crystal; symmetry; system; method; remark; result
Pb₃SrO₄; I4mm, No. 107; -; r2SCAN+rVV10; -; electron effective mass 0.43 m_e
AlSc₂N₃; C2/m, No. 12; -; r2SCAN+D3(BJ)-ATM; -; volume 10.3 Å^3/atom
Sr₂BaAs₂; P3̄m1, No. 164; -; HSE; doubtful: the cell and its end members may not have kept one structure; mixing energy relative to Sr₃As₂ and Ba₃As₂ in the P3̄m1 structure -31.94 meV per atom
ordered Ga₀.₅Al₀.₅N; P4̄m2, No. 115; (001) in-plane biaxial strain of +1.6%, no out-of-plane cell relaxation; DFT-LDA; -; "strain energy per atom 6.851 meV per atom; half-trace of the in-plane stress tensor (compression negative) 6.915 GPa"